Hf3Ti2C5 (Immm, orthorhombic), V_{C}^{0} defect (site 3 of 3), pure-element reservoirs, 30-atom supercell | r²SCAN+SOC (remark: doubtful: it includes the strain energy of another functional's geometry) | E_f 0.7 eV